DFT results

Compound; Space group; System; Theory; Calculated VBM–CBM gap [eV]
V4ZrS10; P-3m1; -3% biaxial strain in the (0001) plane; HSE06; 0.00
Nb2Re2S7Te; Pm; +1% uniaxial strain along [010]; HSE06+D3; 1.03